Simulation summary

r2SCAN predicts that a B(O) center in silver(II) oxide (No. 131) (under -0.8% of biaxial strain in the (001) plane, 25% B) (remark: doubtful: the average over energy may be far from the value at the Fermi level itself, and can even change the other way) has a density of states within about 0.4 eV of the Fermi level of 0.268 states/eV per atom.

LDA predicts that the (001) facet of bcc iron (No. 229) (9.9 Å film) (remark: doubtful: it includes the strain energy of another functional's geometry) has a surface energy of 3.56 J/m2. As measured, Fe (bcc, Im-3m) has a mean surface energy of 2.1 J/m².

PBEsol gives a freestanding sheet of Sc4Sb4Se8Te3S (remark: doubtful) an ionization energy of 4.79 eV.

MACE-MPA-0 (machine-learned potential) predicts that a Ga(Mg) center in AlB2-type magnesium diboride (No. 191) (1 in 8) has a substitution energy of 1.22 eV.

LDA gives AlGa2As3 (No. 44) (remark: doubtful: the result may owe much to the strain of another method's geometry) a calculated band gap of 0.78 eV.

PBEsol gives the (0001) facet of alpha-quartz silica (5.5 Å film) a calculated band gap of 3.47 eV. Measurements on bulk SiO2 (quartz, P3121) find a band gap of 9.0 eV (approximate).

PBE gives the (11-20) facet of ordered Sn0.5Ge0.25Si0.25 (No. 156) (8.6 Å film, hydrogen-capped) a calculated band gap of 0.91 eV.

HSE06@PBE gives the (010) surface of K4HfCS6 (Imm2) (11.3 Å film) an ionization energy of 5.54 eV.

r2SCAN predicts that the (010) facet of ordered In0.5Al0.5N (No. 33) (10.0 Å film) has an electron affinity of 4.05 eV.

Stillinger-Weber (force field) predicts that HgCdSTe (No. 160) has a bulk modulus of 51 GPa.

PBEsol gives a V(Hf)⁰ center in ordered Hf0.5Ti0.5O2 (No. 119) (30-atom cell, from the pure elements) a formation energy of 17.10 eV.

r2SCAN gives GaInAg2Se4 (No. 82) a lattice constant a of 6.079 Å, a lattice constant c of 11.45 Å, a density of 5.619 g/cm³, a mean distance to the nearest neighbour of 2.504 Å and a shortest distance between two atoms of 2.423 Å.